Compound & Case & Theory & Remark & Fluorine–germanium bond length [Å] & Height relative to the topmost heavy atom of the surface before adsorption [Å] \\
\hline
amorphous SiO2 with 4.1 OH per nm² & F atom (in F2Ge; bonded to Ge; one of 2 alike) of the adsorbed product of the step O-H* + O-GeF3* → (O)2GeF2* + HF (earlier: GeF4 binds at O-H and loses F as HF), coverage 0.69 per nm² & r2SCAN+rVV10 & one small patch, and a learned potential made the glass; the surface is metastable, as it has a lower form; the product may have lower forms & 1.69 & 2.0 \\